Calculations on an ordered monolayer of the alcohol C18H38O (R-OH → RO* + ½ H2, R = octadecyl) on clean Rh(111) (4.6 molecules/nm², 2 per cell) with BEEF-vdW on rev-vdW-DF2 geometries (remark: not checked against measurements) yield an energy of reaction per attached molecule starting from the unfunctionalised substrate and the gas (negative if downhill) of -1.12 eV and a Φ_bare of 5.36 eV.
Calculations on an ordered monolayer of the carboxylic acid C7H6O2 (R-COOH → RCOO* + H*, R = phenyl, H* on a surface anion) on bare rutile TiO2(110) (3.49 molecules per nm², 2 per cell) with optB88-vdW on rev-vdW-DF2 geometries (remark: not checked against measurements; sensitive to the slab's thickness) yield an energy of reaction per attached molecule starting from the unfunctionalised substrate and the gas (negative if downhill) of -2.07 eV.